Q: What does HSE06+D3 give for C6H2Cl2O4 (#14) (+2% biaxial strain in the (001) plane, other dimensions held)?
A: The calculated band gap Eg is 2.13 eV.

Task: estimate the PBEsol result for CuPdV2 (#123) (+3% shear strain between [001] and [110]).
Answer: calculated band gap Eg 0.00 eV